* dysprosium oxide (Dy₂O₃) (space group Ia3̄, #206), substitutional B on the Dy site, site 8a at 0 0 0: r2SCAN with HSE06 band edges zero phonon line (electron capture at charge +1) 4.16 eV, relaxation energy (electron capture at charge +1) 1.10 eV, mean phonon energy (electron capture at charge +1) 45 meV, lower bound on the Huang Rhys factor (electron capture at charge +1) 24.4, classical barrier to nonradiative capture (electron capture at charge +1) 2.13 eV, emission peak if radiative (electron capture at charge +1) 3.06 eV
* TiNiSi-type LaPdSn, (001) face, PdSn termination above La: r²SCAN outer atoms move out from slab middle (Sn) 0.00 Å, outer atoms move out from slab middle (Pd) -0.42 Å
* La₂Ni₂O₅ (space group C2/c, #15), (011) face, O termination above 2 O: r2SCAN+U surface energy 1.13 J/m2
* Ge₂As₂Te₅ (space group P3̄m1, #164), missing Te atom, site 2d at 1/3 2/3 0.41: HSE (remark: further charges may be stable) transition level above valence band (+2/+1) 0.04 eV, transition level below conduction band (+2/+1) 0.44 eV, transition level above valence band (+1/0) 0.45 eV, transition level below conduction band (+1/0) 0.03 eV
* cotunnite-type calcium hydride (space group Pnma, #62), H self-interstitial, in the growth that favours it most: r2SCAN with HSE06 band edges formation energy with Fermi level in mid gap 1.62 eV
* ferroelectric LiNbO3 (space group R3c), interstitial H: r2SCAN with HSE06 band edges unpaired electrons (charge +1) 0.00, unpaired electrons (charge 0) 1, unpaired electrons (charge -1) 0.00
* LaPt2Si2 (space group P4/nmm), (101) surface, ending in half a plane of La over PtSi: r²SCAN outer atoms move out from slab middle (La) -0.19 Å
* Cs3Al2Sb3 (space group P21/m), Al on Sb's site, site 2e at 0.32 0.25 0.46: r2SCAN+rVV10 with HSE06 band edges zero phonon line (electron capture at charge +1) 0.80 eV, relaxation energy (electron capture at charge +1) 0.43 eV, mean phonon energy (electron capture at charge +1) 18 meV, lower bound on the Huang Rhys factor (electron capture at charge +1) 23.5, classical barrier to nonradiative capture (electron capture at charge +1) 0.08 eV, emission peak if radiative (electron capture at charge +1) 0.36 eV
* monoclinic silicon arsenide (space group C2/m, #12), (201̄) face, As termination above 2 As, from the bulk band edges: HSE electron affinity 3.68 eV
* SrMg2Sb2 (space group P-3m1), Sr vacancy, in the growth that favours it most: r2SCAN+rVV10 with HSE06 band edges formation energy with Fermi level in mid gap 0.88 eV
* MgGa₄O₇ (space group C2/c, #15), substitutional Mn on the Mg site: r2SCAN with HSE06 band edges zero phonon line (hole capture at charge 0) 2.73 eV, relaxation energy (hole capture at charge 0) 1.08 eV, mean phonon energy (hole capture at charge 0) 68 meV, lower bound on the Huang Rhys factor (hole capture at charge 0) 15.8, classical barrier to nonradiative capture (hole capture at charge 0) 0.63 eV, emission peak if radiative (hole capture at charge 0) 1.65 eV
* wurtzite gallium nitride (space group P6₃mc, #186), substitutional Be on the Ga site adjacent to substitutional Zn on the Ga site: HSE (remark: shallow levels aren't counted) lowest stable charge -2 e
* Hf2TeS6 (space group C2/m), Ni on Hf's site: DD-RSH-CAM (remark: further charges may be stable) transition level above valence band (-1/-2) 0.05 eV, transition level below conduction band (-1/-2) 1.80 eV
* HfO2 (space group Pca21), Ag on Hf's site: HSE transition level above valence band (-2/-3) 2.85 eV, transition level below conduction band (-2/-3) 3.23 eV
* Y₄Mg₃Ru₂ (space group P2/m, #10), (001) face, Mg termination above Y: r²SCAN work function 3.33 eV
* magnetoplumbite-type strontium hexagallate, missing O atom, site 6h at 0.82 0.64 0.25: DD-RSH-CAM (remark: further charges may be stable; By its imaginary polar vibration the perfect crystal would distort at 0 K, and these numbers are for the undistorted form) transition level above valence band (+2/+1) 3.33 eV, transition level below conduction band (+2/+1) 2.02 eV, transition level above valence band (+1/0) 3.93 eV, transition level below conduction band (+1/0) 1.42 eV
* zinc-blende ZnTe, missing Te atom, in the growth that favours it most: r2SCAN+rVV10 with HSE06 band edges formation energy with Fermi level at valence band top (charge +2) 0.81 eV, formation energy with Fermi level at valence band top (charge +1) 2.03 eV, formation energy with Fermi level at valence band top (charge 0) 2.45 eV
* SrSi₂O₅ (space group Cmce, #64), (001) face, Sr termination above 2 O: r²SCAN tensile surface stress averaged over directions 0.0 N/m
* CrNbF₆ (space group I4/mmm, #139): r2SCAN+U calculated band gap 0.93 eV
* m-zirconia, substitutional La on the Zr site adjacent to substitutional Ta on the Zr site: PBE0 (remark: the host may rearrange around La_Zr–Ta_Zr(+2)) transition level above valence band (+2/+1) 0.69 eV
* Nb2Ru3Ge2 (space group R3m), (10-11) surface, ending in half a plane of Ge over Nb, from the bulk band edges: HSE electron affinity 3.36 eV
* Ba4Si3Br2 (space group P21/c), (010) surface, ending in Ba over Ba and Ba, from the bulk band edges: HSE ionization energy 2.97 eV
* Ga4SnS7 (space group Pc), interstitial H: HSE transition level above valence band (+1/-1) 2.09 eV, transition level below conduction band (+1/-1) 1.15 eV
* Ba₂TeSe₂ (space group I4/mmm, #139), substitutional As on the Se site: r2SCAN+rVV10 with HSE06 band edges transition level above valence band (0/-1) 0.83 eV, transition level below conduction band (0/-1) 1.13 eV
* GdCoC (space group P4₂/mmc, #131), (101) face, half a layer of Co termination above Gd: r²SCAN surface energy 1.74 J/m2
* Ca3Al2O6 (space group I4/mmm), (101) surface, ending in AlO over O, from the bulk band edges: HSE ionization energy 5.44 eV
* YSbS₃ (space group P2₁/m, #11), substitutional Sn on the Sb site, in the growth that favours it most: r2SCAN+rVV10 with HSE06 band edges formation energy with Fermi level in mid gap 0.25 eV
* diamond cubic silicon, substitutional Au impurity adjacent to a Si self-interstitial: HSE (remark: Au_Si–Si_i(+1) has rearranged away from the named sites) transition level above valence band (+1/-1) 0.94 eV, transition level below conduction band (+1/-1) 0.20 eV
* delafossite CuRhO₂, Cu self-interstitial, in the growth that favours it most: r2SCAN with HSE06 band edges formation energy with Fermi level in mid gap 2.24 eV
* Sc₄O (space group Cmce, #64), neutral missing Sc atom, site 8e at 0.25 0.07 0.25, Sc-rich: r²SCAN defect formation energy 1.91 eV
* scandium monosilicide (ScSi) (space group Pnma, #62), (001) face, Sc termination above Si: r²SCAN outer atoms move out from slab middle (Sc) -0.12 Å
* Y₄GeTe₄ (space group C2/m, #12), substitutional N on the Ge site: HSE transition level above valence band (+1/0) 0.17 eV, transition level below conduction band (+1/0) 0.00 eV